Computed values

crystal & system & functional & remark & result \\
\hline
third intermediate in the aqueous cleavage of the Ge-O bond of Ge(OH)3-OGeH3 (a cluster model of GeO2) by water & 3 further explicit waters, in pure water, associative path; at this point: adduct & B3LYP-D4/C-PCM & - & Ge–O_LG distance (LG: leaving group) 2.000 Å \\
the first intermediate in the aqueous cleavage of the Ge-O bond of Ge(OH)3-OGe(OH)3 (a cluster model of GeO2) by acid hydrolysis with H3O⁺ & 3 further explicit waters, etchant at 1 mol/L, associative path; at this point: adduct & B3LYP-D4/C-PCM & - & Ge–O_LG distance (LG: leaving group) 1.785 Å \\
the second transition state in the aqueous cleavage of the Ge-O bond of Ge(OH)3-OSiH3 (a cluster model of SiGe's oxide) by HF & 3 further explicit waters, etchant at 1 mol/L, associative path; at this point: H transfer & B3LYP-D4/C-PCM & - & Ge–O_LG distance (LG: leaving group) 1.946 Å; modulus of the imaginary frequency ωi 477 cm^-1 \\
the third transition state in the aqueous cleavage of the Ge-O bond of Ge(OH)2F-OSiH3 (a cluster model of SiGe's oxide) by HF with H3O⁺ & 3 further explicit waters, etchant at 1 mol/L, its parts already together, associative path; at this point: Ge-O forms and H transfer & B3LYP-D4/C-PCM & - & Ge–O_LG distance (LG: leaving group) 1.773 Å; modulus of the imaginary frequency ωi 79 cm^-1; bond-forming Ge–O distance 2.816 Å; angle θ between the incipient bond and the bond to the leaving group (LG) 176 ° \\
second transition state of Ge-O bond rupture in the wet etching of GeO2 by aqueous HF2⁻ (cluster model GeF3-OGe(OH)3) & 3 further explicit waters, etchant at 1 mol/L, associative path; at this point: Ge-O forms & B3LYP-D4/C-PCM & - & Ge–O_LG distance (LG: leaving group) 1.799 Å; modulus of the imaginary frequency ωi 72 cm^-1; bond-forming Ge–O distance 3.204 Å; angle θ between the incipient bond and the bond to the leaving group (LG) 72 ° \\
first transition state in the aqueous cleavage of the Ge-O bond of Ge(OH)3-OSi(OH)3 (a cluster model of SiGe's oxide) by H3PO4 & 3 further explicit waters, etchant at 1 mol/L, associative path; at this point: Ge-O forms & B3LYP-D4/C-PCM & - & Ge–O_LG distance (LG: leaving group) 1.775 Å; modulus of the imaginary frequency ωi 91 cm^-1; bond-forming Ge–O distance 2.381 Å; angle θ between the incipient bond and the bond to the leaving group (LG) 83 ° \\
the second transition state in the aqueous cleavage of the Ge-O bond of Ge(OH)3-OGe(OH)3 (a cluster model of GeO2) by H2SO4 & 3 further explicit waters, etchant at 1 mol/L, its parts already together, associative path; at this point: H transfer & B3LYP-D4/C-PCM & - & Ge–O_LG distance (LG: leaving group) 1.893 Å; modulus of the imaginary frequency ωi 476 cm^-1 \\
gaseous Ge(OMe)⁺ & singlet, cation of: methoxogermanium & ωB97X-D3(BJ) & - & Ge–O interatomic distance 1.658 Å \\
second intermediate in the aqueous cleavage of the Ge-O bond of GeCl2(OH)-OGeH3 (a cluster model of GeO2) by water & 3 further explicit waters, in pure water, associative path; at this point: adduct & B3LYP-D4/C-PCM & - & Ge–O_LG distance (LG: leaving group) 1.795 Å \\
gaseous GeOCl2 & name: dichlorooxogermanium & ωB97X-D3(BJ) & - & Ge–O interatomic distance 1.620 Å; germanium–chlorine distance (centre to ligand) 2.101 Å; Cl–Ge–Cl angle 107 °; θ(Cl–Ge–O) 127 ° \\
second transition state in the aqueous cleavage of the Ge-O bond of Ge(OH)3-OSi(OH)3 (a cluster model of SiGe's oxide) by HCl & 3 further explicit waters, etchant at 1 mol/L, its parts already together, associative path; at this point: H transfer & B3LYP-D4/C-PCM & - & Ge–O_LG distance (LG: leaving group) 1.981 Å; modulus of the imaginary frequency ωi 518 cm^-1 \\
gaseous Ge(OH)(Me-amd)⁻ & doublet, rearranged, anion of: (N,N'-dimethylacetamidinato)(hydroxo)germanium & ωB97X-D3(BJ) & - & Ge–O interatomic distance 1.882 Å; d_min(Ge–N) 2.000 Å \\
first intermediate in the aqueous cleavage of the Ge-O bond of Ge(OH)F2-OGe(OH)3 (a cluster model of GeO2) by HF with H3O⁺ & 3 further explicit waters, etchant at 1 mol/L, its parts already together, associative path; at this point: adduct & B3LYP-D4/C-PCM & - & Ge–O_LG distance (LG: leaving group) 1.812 Å \\
second transition state in the aqueous cleavage of the Ge-O bond of Ge(OH)3-OGe(OH)3 (a cluster model of GeO2) by NH2OH (by its O) & 3 further explicit waters, etchant at 1 mol/L, associative path; at this point: H transfer & B3LYP-D4/C-PCM & - & Ge–O_LG distance (LG: leaving group) 1.999 Å; modulus of the imaginary frequency ωi 629 cm^-1 \\
second transition state for Ge–O bond cleavage in GeF3-OGe(OH)3 (GeO2 cluster model) by H3PO4 in aqueous solution & 3 further explicit waters, etchant at 1 mol/L, associative path; at this point: Ge-O forms & B3LYP-D4/C-PCM & - & Ge–O_LG distance (LG: leaving group) 1.778 Å; modulus of the imaginary frequency ωi 87 cm^-1; bond-forming Ge–O distance 3.194 Å; angle θ between the incipient bond and the bond to the leaving group (LG) 72 ° \\
intermediate in the aqueous cleavage of the Ge-O bond of Ge(OH)3-OSiH3 (a cluster model of SiGe's oxide) by water (helped by NH3) & 3 further explicit waters, etchant at 1 mol/L, associative path; at this point: adduct & B3LYP-D4/C-PCM & - & Ge–O_LG distance (LG: leaving group) 1.902 Å \\
third transition state in the aqueous cleavage of the Ge-O bond of GeF3-OSiH3 (a cluster model of SiGe's oxide) by water & 3 further explicit waters, in pure water, associative path; at this point: 2 H transfers & B3LYP-D4/C-PCM & - & Ge–O_LG distance (LG: leaving group) 1.923 Å; modulus of the imaginary frequency ωi 392 cm^-1 \\
gaseous GeOBr2⁺ & doublet, cation of: dibromooxogermanium & ωB97X-D3(BJ) & - & Ge–O interatomic distance 1.741 Å; germanium–bromine distance (centre to ligand) 2.178 Å; Br–Ge–Br angle 128 °; θ(Br–Ge–O) 116 ° \\
first intermediate in the aqueous cleavage of the Ge-O bond of GeF3-OGe(OH)3 (a cluster model of GeO2) by H2O2 (keeping its O-O bond) & 3 further explicit waters, etchant at 1 mol/L, associative path; at this point: adduct & B3LYP-D4/C-PCM & - & Ge–O_LG distance (LG: leaving group) 1.755 Å \\
the first transition state in the aqueous cleavage of the Ge-O bond of GeH(GeH3)2-OH (a cluster model of germanium) by HF with H3O⁺ & 3 further explicit waters, etchant at 1 mol/L, its parts already together, associative path; at this point: Ge-F forms and H transfer & B3LYP-D4/C-PCM & a structure keeps a stray imaginary mode & Ge–O_LG distance (LG: leaving group) 2.075 Å; modulus of the imaginary frequency ωi 126 cm^-1; bond-forming Ge–F distance 2.256 Å; angle θ between the incipient bond and the bond to the leaving group (LG) 174 ° \\
TS1 for Ge-O cleavage of Ge(OGeH3)(OH)2-OGeH3 (GeO2 cluster model) by aqueous F⁻ & 3 further explicit waters, etchant at 1 mol/L, associative path; at this point: Ge-F forms & B3LYP-D4/C-PCM & - & Ge–O_LG distance (LG: leaving group) 1.764 Å; modulus of the imaginary frequency ωi 80 cm^-1; bond-forming Ge–F distance 2.552 Å; angle θ between the incipient bond and the bond to the leaving group (LG) 83 ° \\
gaseous Ge(dmamp)⁻ & triplet, rearranged, anion of: (1-dimethylamino-2-methyl-2-propoxo)germanium & ωB97X-D3(BJ) & - & Ge–O interatomic distance 1.903 Å; Ge–N interatomic distance 4.865 Å \\
third intermediate in the aqueous cleavage of the Ge-O bond of GeF3-OGe(OH)3 (a cluster model of GeO2) by F⁻ & 3 further explicit waters, etchant at 1 mol/L, associative path; at this point: adduct & B3LYP-D4/C-PCM & - & Ge–O_LG distance (LG: leaving group) 2.042 Å \\
the first transition state in the aqueous cleavage of the Ge-O bond of Ge(OH)3-OGe(OH)3 (a cluster model of GeO2) by HO2⁻ (keeping its O-O bond) & 3 further explicit waters, etchant at 1 mol/L, associative path; at this point: Ge-O forms and H transfer & B3LYP-D4/C-PCM & - & Ge–O_LG distance (LG: leaving group) 1.786 Å; modulus of the imaginary frequency ωi 765 cm^-1; bond-forming Ge–O distance 2.314 Å; angle θ between the incipient bond and the bond to the leaving group (LG) 81 ° \\
second intermediate of Ge-O bond breaking in the aqueous etching of GeO2 by HCl (modeled with the GeCl(OH)2-OGeH3 cluster) & 3 further explicit waters, etchant at 1 mol/L, its parts already together, associative path; at this point: adduct & B3LYP-D4/C-PCM & - & Ge–O_LG distance (LG: leaving group) 1.946 Å \\
fourth transition state in the aqueous cleavage of the Ge-O bond of Ge(OH)3-OSiH3 (a cluster model of SiGe's oxide) by H2SO4 & 3 further explicit waters, etchant at 1 mol/L, its parts already together, associative path; at this point: Ge-O breaks & B3LYP-D4/C-PCM & - & Ge–O_LG distance (LG: leaving group) 2.918 Å; modulus of the imaginary frequency ωi 57 cm^-1 \\
second intermediate in the aqueous cleavage of the Ge-O bond of Ge(OH)3-OH by HCl & 3 further explicit waters, etchant at 1 mol/L, its parts already together, associative path; at this point: adduct & B3LYP-D4/C-PCM & - & Ge–O_LG distance (LG: leaving group) 1.960 Å; new Ge–Cl bond length 2.360 Å; ∠(new bond, bond to LG) 178 ° \\
second transition state in the aqueous cleavage of the Ge-O bond of Ge(OH)3-OSiH3 (a cluster model of SiGe's oxide) by water & 3 further explicit waters, in pure water, associative path; at this point: 2 H transfers & B3LYP-D4/C-PCM & - & Ge–O_LG distance (LG: leaving group) 1.878 Å; modulus of the imaginary frequency ωi 612 cm^-1 \\
gaseous Ge(OH)2⁻ & doublet, anion of: dihydroxogermanium & ωB97X-D3(BJ) & - & germanium–oxygen distance (centre to ligand) 1.893 Å; O–Ge–O angle 95 ° \\